Computed values

When Cr3Mo2WB6 in C2 is calculated with MACE-MPA-0 (machine-learned potential) (remark: without LO-TO splitting), the ω<sub>max</sub>(Γ) is 785 cm⁻¹.
We ran GGA-PBEsol on SrCu<sub>5</sub> in F-43m and found that its density of states within about 0.4 eV of the Fermi energy is 0.484 states/eV per atom and its highest Gamma-point phonon wavenumber of the calculated cell is 268.7 cm⁻¹.